Computed values

[GGA-PBEsol] moganite (SiO₂), ε_[001] = +1%, uniaxial: conduction-band effective mass = 0.50 m_0 [experiment: SiO2 (amorphous): electron mass 0.5 m_e (film, tunnelling effective mass, thermally grown thin oxide, Fowler-Nordheim tunnelling)]
[r²SCAN] trigonal Te (space group P3₁21), (0001) in-plane biaxial strain of -0.5%: conduction-band effective mass = 0.09 m_0 [experiment: unstrained Te (P3121): electron mass 0.08 m_e]
[PBEsol+U] KLaTi₂O₆ (space group Amm2), shear strain of +2.25% between the [100] and [001] directions: conduction-band effective mass = 1.04 m_0
[GGA-PBE] Sr₂HfPbO₆ (space group P4/mmm): conduction-band effective mass = 0.20 m_0
[r²SCAN] In₂Sb₂S₃Se₃ (space group R3m), P = 1 GPa (remark: doubtful): conduction-band effective mass = 0.25 m_0
[GGA-PBEsol] KFeZr2O6 (space group Amm2) (remark: not the ground state; doubtful): conduction-band effective mass = 4.36 m_0
[PW91+U] Mg3NCl3 (space group Pm-3m): conduction-band effective mass = 0.24 m_0
[TASK] KInS2 (space group R-3m): conduction-band effective mass = 0.51 m_0
[GGA-PBEsol] LuInGaAlO₆ (space group Cm), ε_[010] = -1.2%, uniaxial: conduction-band effective mass = 0.28 m_0
[r²SCAN] ordered Sn₀.₂₅Si₀.₇₅O₂ (space group P3), P = 1.5 GPa: conduction-band effective mass = 0.73 m_0
[GGA-PBEsol] zinc-blende CdS (space group F-43m), +1.5% biaxial strain in the (110) plane: conduction-band effective mass = 0.11 m_0 [experiment: unstrained CdS (phase not stated): electron mass 0.21 m_e (averaged effective mass)]
[LDA] ScAl3O6 (space group R3), -1.5% biaxial strain in the (0001) plane, other dimensions held: conduction-band effective mass = 2.30 m_0
[GGA-PBE] ScBi₂AlO₆ (space group R3): conduction-band effective mass = 0.57 m_0
[GGA-PBE] Pb₂ZrSnSe₆ (space group Cm), shear strain of +2.25% between the [100] and [010] directions: conduction-band effective mass = 0.59 m_0
[PBE+D3(BJ)] ordered AlSe₀.₅S₀.₅ (space group P6̄m2), cell parameters taken from Ga₂SeS: conduction-band effective mass = 0.62 m_0
[RPBE] BaSrHfZrO₆ (space group P2/m), P = 8 GPa: conduction-band effective mass = 0.51 m_0
[GGA-PBEsol] Zr₂TiGeO₈ (space group Cm), (100) in-plane biaxial strain of +2%: conduction-band effective mass = 1.34 m_0
[r²SCAN] ordered Na₁.₅Li₁.₅P (space group P3m1) (remark: doubtful): conduction-band effective mass = 0.43 m_0
[GGA-PBE] In2GaAlAs4 (space group Pmm2), -2.4% biaxial strain in the (100) plane, other dimensions held: conduction-band effective mass = 0.06 m_0
[GFN1-xTB (tight binding)] alpha-Si₃N₄, (0001) in-plane biaxial strain of +0.5%: conduction-band effective mass = 0.87 m_0 [experiment: Si3N4 (amorphous): electron mass 0.5 m_e (film, approximate value)]
[PBE+D3(BJ)] ordered WSe₁.₇₅Te₀.₂₅ (space group Cm) (remark: doubtful): conduction-band effective mass = 0.45 m_0
[GGA-PBEsol] marcasite RuP₂, ε_[100] = +2%, uniaxial: conduction-band effective mass = 0.61 m_0
[GGA-PBEsol] LiI (space group P63mc), -0.75% biaxial strain in the (0001) plane: conduction-band effective mass = 0.33 m_0
[LDA] ordered Sn₀.₂Si₀.₈C (space group R3m), ε_[112̄0] = -1.5%, uniaxial: conduction-band effective mass = 0.36 m_0